Computed values

Crystal; Space group; Functional; Density of states within about 0.2 eV of the Fermi energy [states/eV per atom]
CHf; P63/mmc; revPBE; 0.230